DFT results

crystal, space group, system, observed, functional, remark, magnetic moment per atom [μB per atom]
FeCo3N, Pm-3m, +2.4% uniaxial strain along [110], -, DFT (PBEsol), -, 1.5
tetragonal Sc2FeIr, "P4/mmm, No. 123", -, -, DFT (PBEsol), -, 0.1
orthorhombic Mn2CoSn3, "Cmmm, No. 65", -, -, PBEsol+SOC, -, 0.8
cubic MgMnF6, "Fm-3m, No. 225", magnetic moments in a 90° spiral, -, PBEsol+U, -, 0.0
orthorhombic FeCu2Pt2Pd4, "Imm2, No. 44", -, -, r2SCAN meta-GGA, -, 0.5
H4CrNBr3, P63, -, -, r2SCAN meta-GGA, -, 0.4
cubic MnPt2Sn, "Fm-3m, No. 225", -, -, optB86b-vdW+SOC, -, 1.0
orthorhombic FeCo10Ni, "Pmm2, No. 25", at 10 GPa, -, HSEsol, -, 1.8
orthorhombic Fe8Au, "Immm, No. 71", moments aligned ferromagnetically, -, WC, -, 2.2
cubic FeIr2Ge, "Fm-3m, No. 225", -, -, LDA (VWN), -, 0.9
rhombohedral Sc2FeCo3, "R-3m, No. 166", ε_biax = -0.8% in the (0001) plane, -, HSE06 hybrid DFT, -, 0.9
rhombohedral PdNiF6, "R-3, No. 148", UUDD spin arrangement, "PdNiF6 (LiSbF6 type, R-3): saturation moment per atom 0.177 μB (4.2 K, magnetization vs 1/H)", r2SCAN0, -, 0.0
tetragonal Gd2Sc2O, "P4/mmm, No. 123", at 8 GPa, -, DFT (PBEsol), -, 2.8
UNi4Sn, F-43m, -, -, DFT (PBEsol), doubtful, 0.2
orthorhombic VClBr3, "Pmn2_1, No. 31", at 0.5 GPa, -, HSE06+D3(BJ), -, 0.2
hexagonal Ni2Co3In3, "P-62m, No. 189", at the lattice parameters of Pd2Co3In3, -, DFT (PBEsol), -, 0.5